Q: What does DFT-LDA give for SnGe3S4Se2Te2 (space group Cm) (remark: doubtful: it includes the strain energy of another functional's geometry)?
A: The mixing enthalpy with respect to Pm Ge2S2SeTe and Pm Sn2S2SeTe is 40.88 meV/atom.